Simulation summary

DD-r2SCAN gives a nearest-neighbor S_{C}–Ge_{Si} pair in 4H-silicon carbide in P63mc (on the hexagonal site of C and the hexagonal site of Si, net spin 0 μB at charge +2 and 1 μB at charge +1) (remark: the pair isn't bound at some charges) a mass-weighted displacement ΔQ between the charge states (+2/+1) of 1.41 amu^½ Å and a largest displacement of an atom between the charge states (+2/+1) of 0.22 Å. HSE06 hybrid DFT gives an O vacancy near the interface of amorphous HfO2 on amorphous Al2O3 (5.0 Å into the amorphous Al2O3 from interface 1, at a site bonded to 3 Al) (remark: one site in one model; includes a wider rearrangement of the stack; a lower state of another sort isn't counted; not converged with the cell's size; an unsure charge correction; a lower structure may be missing; this method missed its lab check; includes rebonding) a mass-weighted displacement ΔQ between the charge states (+2/0) of 28.2 amu^½ Å. HSE06 hybrid DFT predicts that a nearest-neighbor V_{In}–Ga_{In} pair in bixbyite indium(III) oxide in Ia-3 (on the In site with 6 O neighbours at a mean 2.19 Å and the In site with 6 O neighbours at a mean 2.19 Å, net spin 1 μB at charge 0 and 0 μB at charge -1) has a mass-weighted displacement ΔQ between the charge states (0/-1) of 3.38 amu^½ Å and a largest displacement of an atom between the charge states (0/-1) of 0.14 Å. r2SCAN meta-GGA predicts that a nearest-neighbor V_{As}–B_{Ga} pair in GaAs (gallium arsenide) (net spin 0 μB at charge +1 and 1 μB at charge 0, in a metastable form at charge 0) has a mass-weighted displacement ΔQ between the charge states (+1/0) of 1.51 amu^½ Å and a largest displacement of an atom between the charge states (+1/0) of 0.17 Å. HSE06 hybrid DFT gives the point defect B_{i} in α-quartz silica (net spin 1 μB at charge +2 and 0 μB at charge +1, in a metastable form at charge +1) (remark: one charge is never the lowest (negative U)) a mass-weighted displacement ΔQ between the charge states (+2/+1) of 6.79 amu^½ Å and a largest displacement of an atom between the charge states (+2/+1) of 0.73 Å. HSE06 hybrid DFT predicts that O_i near the a-ZrO2/a-Al2O3 interface (5.5 Å into the amorphous Al2O3 from interface 1, bonded to 2 Al + 1 O at charge 0, bonded to 4 Al at charge -2) (remark: one site in one model; includes a wider rearrangement of the stack; not converged with the cell's size; this method missed its lab check; includes rebonding) has a mass-weighted displacement ΔQ between the charge states (0/-2) of 12.5 amu^½ Å. r2SCAN meta-GGA gives the point defect N_{O} in hexagonal lanthana in P-3m1 (net spin 0 μB at charge +1 and 1 μB at charge 0, in a metastable form at charge +1) (remark: one charge is never the lowest (negative U); a lower electronic state was found; less sure for a partly filled level; one charge would lose its carrier to a band) a mass-weighted displacement ΔQ between the charge states (+1/0) of 0.84 amu^½ Å and a largest displacement of an atom between the charge states (+1/0) of 0.03 Å. HISS gives a nearest-neighbor N_{i}–Ti_{Hf} pair in monoclinic hafnia (net spin 0 μB at charge -1 and 1 μB at charge -2, in a metastable form at charge -1) (remark: one charge is never the lowest (negative U)) a mass-weighted displacement ΔQ between the charge states (-1/-2) of 1.57 amu^½ Å and a largest displacement of an atom between the charge states (-1/-2) of 0.11 Å.